| Compound | Symmetry | System | Method | Result |
|---|---|---|---|---|
| tetragonal Sc9Bi5O5 (scandium bismuth oxide) | P4/n | - | r2SCAN+rVV10 | mass density 6.89 g cm⁻³; ΔE vs. competing phases 25 meV/atom; cohesive energy 5.57 eV atom⁻¹; density of states at the Fermi energy 0.31 per eV per atom |
| orthorhombic NiTi11O24 (nickel titanium oxide) | Pmma | (001) face, on: anion | DFT (r2SCAN) | H adsorption energy at an anion site -2.63 eV |
| tetragonal TiSn2O6 (titanium tin oxide) | P4_2/mnm | - | DFT (r2SCAN) | mass density 6.10 g cm⁻³; ΔE vs. competing phases 33 meV/atom; cohesive energy 5.46 eV atom⁻¹ |
| hexagonal CsCo6Ge8 (cesium cobalt germanide) | P6/mmm | - | DFT (r2SCAN) | B0 56 GPa |
| tetragonal KGdCu2O4 (potassium gadolinium copper oxide) | P4/mmm | - | r2SCAN+U+rVV10 | mass density 6.17 g cm⁻³; ΔE vs. competing phases 12 meV/atom |
| monoclinic Nd5NSe4 | C2/m | - | DFT (PBEsol) | mass density 7.34 g cm⁻³; ΔE vs. competing phases 32 meV/atom; density of states at the Fermi energy 0.35 per eV per atom |
| tetragonal Sc2NiAl4Ge2 (scandium nickel aluminum germanide) | I4/mmm | - | DFT (r2SCAN) | mass density 4.40 g cm⁻³; ΔE vs. competing phases -2 meV/atom; cohesive energy 4.49 eV atom⁻¹; density of states at the Fermi energy 0.31 per eV per atom |
| triclinic Li2Mg27Zn8Hf2O40 | P1 | - | DFT (r2SCAN) | rigidity modulus 93 GPa; modulus of elasticity in tension 236 GPa |
| AlTi3N4 | Pm-3m | - | DFT (r2SCAN) | average volume per atom 9.3 Å³/atom |
| trigonal Bi2Se (bismuth selenide) | P-3m1 | (0001) face | r2SCAN+D4 | vacuum work function 4.41 eV |
| rhombohedral CsHf8N10 (cesium hafnium nitride) | R3m | - | r2SCAN+rVV10 | B0 127 GPa |
| monoclinic MgSnO3 (magnesium tin oxide) | P2_1/c | - | DFT (r2SCAN) | net magnetic moment μ 0.00 μB/atom |
| orthorhombic Ag3VSe4 (silver vanadium selenide) | Pmn2_1 | - | r2SCAN+rVV10 | average volume per atom 24.7 Å³/atom |
| trigonal LuCdZn2As3 (lutetium cadmium zinc arsenide) | P-3m1 | - | DFT (r2SCAN) | mass density 6.91 g cm⁻³; cohesive energy 2.96 eV atom⁻¹; density of states at the Fermi energy 0.345 per eV per atom |
| cubic Li-Pt-Sn compound Li2PtSn (110) surface | F-43m | - | DFT (r2SCAN) | vacuum work function 4.00 eV |
| orthorhombic ZrAs2 (zirconium arsenide) | Pnma | (210) face | DFT (r2SCAN) | vacuum work function 4.45 eV |